DFT results

At the HSEsol level, a 2D sheet of Sn3GeS4Se4 (remark: doubtful) shows a valence band maximum below the vacuum level of 6.8 eV.

At the DFT (PBEsol) level, YCrO3(001) surface in Pnma (7.8 Å film) (remark: not the ground state) shows a valence band maximum below the vacuum level of 3.8 eV.

At the PW91 level, a thin film exposing the (110) face of Cs2PtBr6 (about 8 Å thick (on the ordered crystal's own axes)) shows a valence band maximum below the vacuum level of 6.4 eV.

At the HSE06@PBE level, a sheet of InGaSeTe (remark: doubtful) shows a valence band maximum below the vacuum level of 5.2 eV.

At the HSE06@PBE level, cinnabar CdTe(10-10) surface (17.0 Å film) shows a valence band maximum below the vacuum level of 5.0 eV. As measured, CdTe (F-43m) has an ionisation energy of 5.9 eV (photoemission threshold).

At the revPBE level, GaInAsSb(11-20) surface in R3m (8.8 Å film) shows a valence band maximum below the vacuum level of 4.7 eV.

According to DFT (LDA), a 2D sheet of CuI in P3m1 (4 layers) (remark: doubtful) has a valence band maximum below the vacuum level of 5.0 eV. Experimentally, CuI (F-43m) has an ionisation energy of 6 eV (photoemission threshold).

At the DFT (PBEsol) level, α-cristobalite GeO2(001) surface (5.5 Å film) shows a valence band maximum below the vacuum level of 8.2 eV.